DFT results

crystal	system	method	remark	segregation energy from its most stable site in bulk W (negative if bound) (most stable site) [eV]
Mo at the Σ5 (210)[001] symmetric tilt grain boundary in bcc W	number of solute atoms per unit GB area = 1.11 nm⁻²	RPBE	the same calculation in r2SCAN missed its lab check	-0.20